First-principles data

an O vacancy in amorphous InGaZnO4 of low density (4.75 g/cm³), 168-atom sample no. 1 by DFT-r2SCAN (remark: a learned potential made the glass; not checked against measurements; the RPA puts such levels lower in energy) -> EC − ε(+2/0) with each charge state at its lowest-energy site 0.03 eV